Calculated properties

Formula, Symmetry, Functional, Remark, Enthalpy of mixing ΔH_mix from the P4/nmm end members TaVGe and WVGe [meV/atom]
Ta₃WV₄Ge₄, I4mm, DFT (PBEsol), doubtful: the cell and its end members may not have kept one structure, 0.250